## HfVW (P3m1)
DFT-PBEsol results
bulk elastic modulus: 185 GPa